Computed values

Q: What does ωB97M-V//r2SCAN+rVV10 give for tetrakis(dimethylamido)hafnium adsorbed on a full inhibitor layer of 1,2-ethanedithiol (bound by ethanedithiol + NH2* → C2H5S2* + NH3; 3.4 per nm²) on amorphous Si3N4, surface groups: 4.3 NH2/nm² + 4.3 NH/nm² (1.16 nm² supercell) (remark: not checked against measurements; one patch of a glass that a learned potential made; the reference layer relaxed to a lower form; the slab has a lower form)?
A: The molecular adsorption energy (negative if bound) is -0.91 eV.

Q: What does rev-vdW-DF2//r2SCAN+rVV10 give for WF6 adsorbed on a full inhibitor layer of (dimethylamino)trimethylsilane (bound by SiMe3(NMe2) + H* → SiC3H9* + C2H7N; 2.7 per nm²) on amorphous Al2O3 with 7.2 OH per nm² (1.11 nm² cell) (remark: not checked against measurements; one patch of a glass that a learned potential made; the slab has a lower form)?
A: The molecular adsorption energy (negative if bound) is -0.21 eV.

Q: What does optB88-vdW//r2SCAN+rVV10 give for tricarbonyl(trimethylenemethane)ruthenium adsorbed on a full inhibitor layer of (dimethylamino)trimethylsilane (bound by SiMe3(NMe2) → SiC3H9* + C2H6N*; 0.7 per nm²) on a-SiO2 in the dried state (surface concentration of free OH: 1.4/nm²) with Si sites that are strained and exposed (1.45 nm² supercell) (remark: not checked against measurements; one patch of a glass that a learned potential made; the slab has a lower form)?
A: The molecular adsorption energy (negative if bound) is -0.94 eV.

Task: estimate the rev-vdW-DF2//r2SCAN+rVV10 result for MoO2Cl2 adsorbed on bare β-Mo2N(001) (1.44 nm² cell) (remark: not checked against measurements; its electronic state is in doubt; r2SCAN+rVV10's magnetism here may be an artefact; the slab has a lower form).
Answer: molecular adsorption energy (negative if bound) -5.14 eV

Q: What does rev-vdW-DF2//r2SCAN+rVV10 give for MoCl5 adsorbed on a full inhibitor layer of butanethiol (bound by BuSH → C4H9S* + ½ H2; 5.4 per nm²) on clean platinum (111) surface (1.67 nm² supercell) (remark: not checked against measurements; the adsorbed precursor is ionized, so this holds only at about one per cell)?
A: The molecular adsorption energy (negative if bound) is -1.12 eV.

Task: estimate the optB88-vdW//r2SCAN+rVV10 result for MoCl5 adsorbed on a full inhibitor layer of (dimethylamino)trimethylsilane (bound by SiMe3(NMe2) + H* → SiC3H9* + C2H7N; 2.3 per nm²), less one molecule per cell, on rutile SnO2(110) terminated by 4.7 terminal and 4.7 bridging OH groups per nm² (1.29 nm² supercell) (remark: not checked against measurements; sensitive to the slab's thickness).
Answer: molecular adsorption energy (negative if bound) -1.45 eV

Q: What does rev-vdW-DF2//r2SCAN+rVV10 give for MoF6 adsorbed on clean CoSi2(111) terminated by a Si-Co-Si trilayer (1.10 nm² supercell) (remark: not checked against measurements; includes a rearrangement of the surface; the adsorbed molecule has a nearly broken bond)?
A: The molecular adsorption energy (negative if bound) is -1.53 eV.

Q: What does optB88-vdW//r2SCAN+rVV10 give for dichlorobis(cyclopentadienyl)hafnium adsorbed on pristine cubic TaN(100), distorted (1.54 nm² supercell) (remark: not checked against measurements; a structure isn't fully relaxed; its electronic state is in doubt; the ideal slab's distortion is peculiar to this cell)?
A: The molecular adsorption energy (negative if bound) is -2.44 eV.

Task: estimate the rev-vdW-DF2//r2SCAN+rVV10 result for Mo(CO)6 adsorbed on a full inhibitor layer of acetylacetone (enol) (bound by Hacac → C5H7O2* + ½ H2; 3.4 per nm²) on bare TiN(100) slab (1.78 nm² supercell) (remark: not checked against measurements; its electronic state is in doubt).
Answer: molecular adsorption energy (negative if bound) -0.32 eV

Q: What does r2SCAN+rVV10 give for SiHCl3 adsorbed on Ge(100)-(2×1), with one H on each dimer atom (1.28 nm² cell) (remark: not checked against measurements)?
A: The molecular adsorption energy (negative if bound) is -0.32 eV.

Task: estimate the optB88-vdW//r2SCAN+rVV10 result for MoO2Br2 adsorbed on a full inhibitor layer of bis(dimethylamino)dimethylsilane (bound by SiMe2(NMe2)2 → SiC4H12N* + C2H6N*; 1.3 per nm²), less one molecule per cell, on clean tungsten (110) surface (1.48 nm² supercell) (remark: not checked against measurements).
Answer: molecular adsorption energy (negative if bound) -4.04 eV

Task: estimate the rev-vdW-DF2//r2SCAN+rVV10 result for bis(cyclopentadienyl)dimethylhafnium adsorbed on a full inhibitor layer of butanal (bound by butanal → C4H7O* + ½ H2; 3.8 per nm²) on clean ruthenium (0001) surface (1.57 nm² supercell) (remark: not checked against measurements).
Answer: molecular adsorption energy (negative if bound) -0.61 eV

Task: estimate the HSE06-D3(BJ)//r2SCAN+rVV10 result for octylphosphonic acid adsorbed on amorphous HfO2 with 6.7 OH per nm² (2.39 nm² cell) (remark: not checked against measurements; one patch of a glass that a learned potential made).
Answer: molecular adsorption energy (negative if bound) -2.52 eV

Task: estimate the rev-vdW-DF2//r2SCAN+rVV10 result for H2 adsorbed on a full inhibitor layer of 3-hexyne (bound by hexyne + H* → C6H11*; 2.7 per nm²) on a-MoO3 with 4.1 OH/nm² (Mo native oxide model) (1.46 nm² supercell) (remark: r2SCAN+rVV10 missed its lab check on layers' densities and losses; one patch of a glass that a learned potential made).
Answer: molecular adsorption energy (negative if bound) -0.09 eV

Q: What does optB88-vdW//r2SCAN+rVV10 give for HfCl4 adsorbed on a full inhibitor layer of (dimethylamino)trimethylsilane (bound by SiMe3(NMe2) + H* → SiC3H9* + C2H7N; 3.3 per nm²), less one molecule per cell, on Si0.5Ge0.5(100):OH,H with OH on Si and H on Ge in each dimer, alternating sides along the row (1.22 nm² supercell) (remark: not checked against measurements; one random arrangement of the alloy)?
A: The molecular adsorption energy (negative if bound) is -1.14 eV.

Q: What does rev-vdW-DF2//r2SCAN+rVV10 give for MoCl5 adsorbed on a full inhibitor layer of trimethoxy(propyl)silane (bound by Si(nPr)(OMe)3 + H* → SiC5H13O2* + CH4O; 2.0 per nm²) on amorphous WO3 with 4.1 OH per nm² (a model of tungsten's native oxide) (1.46 nm² cell) (remark: not checked against measurements; one patch of a glass that a learned potential made)?
A: The molecular adsorption energy (negative if bound) is -0.50 eV.

Q: What does optB88-vdW//r2SCAN+rVV10 give for Si(NCO)4 adsorbed on a full inhibitor layer of (dimethylamino)trimethylsilane (bound by SiMe3(NMe2) → SiC5H14N* + ½ H2; 2.0 per nm²) on clean molybdenum (110) surface (1.54 nm² supercell) (remark: not checked against measurements; it binds more strongly between the inhibitors)?
A: The molecular adsorption energy (negative if bound) is -0.75 eV.

Task: estimate the rev-vdW-DF2//r2SCAN+rVV10 result for MoCl5 adsorbed on a full inhibitor layer of aniline (bound by aniline → aniline*; 1.3 per nm²) on clean iridium (111) surface (1.59 nm² supercell) (remark: not checked against measurements).
Answer: molecular adsorption energy (negative if bound) -3.72 eV

Task: estimate the optB88-vdW//r2SCAN+rVV10 result for HfCl4 adsorbed on a full inhibitor layer of butanoic acid (bound by nPrCOOH → C4H7O2* + ½ H2; 6.1 per nm²) on clean copper (111) surface (1.48 nm² supercell) (remark: not checked against measurements).
Answer: molecular adsorption energy (negative if bound) -0.50 eV

Task: estimate the HSE06-D3(BJ)//r2SCAN+rVV10 result for H2 adsorbed on hydroxylated monoclinic ZrO2(-111), with 4.5 bridging OH per nm², carrying the product of O-H* + MoOCl4 → O-MoOCl3* + HCl (1.33 nm² cell) (remark: not checked against measurements).
Answer: molecular adsorption energy (negative if bound) -0.20 eV

Q: What does optB88-vdW//r2SCAN+rVV10 give for tricarbonyl(trimethylenemethane)ruthenium adsorbed on a full inhibitor layer of (dimethylamino)trimethylsilane (bound by SiMe3(NMe2) → SiC5H14N* + ½ H2; 2.0 per nm²) on bare Rh(111) (0.99 nm² cell) (remark: not checked against measurements; its electronic state is in doubt; r2SCAN+rVV10's magnetism here may be an artefact)?
A: The molecular adsorption energy (negative if bound) is -0.92 eV.